r2SCAN+rVV10 gives tetragonal Cl2I2MgRb2 (I4/mmm, tetragonal) a formation energy of -1.94 eV per atom.
r2SCAN+rVV10 predicts that hexagonal AuGeLa3Se7 (P63, hexagonal) has a formation energy of -1.62 eV per atom.
DFT-r2SCAN predicts that monoclinic Ag2AlLi2 (C2/m, monoclinic) has a formation energy of -0.20 eV per atom.
DFT-r2SCAN gives orthorhombic B4Mn3MoV2 (Amm2, orthorhombic) a formation energy of -0.55 eV per atom.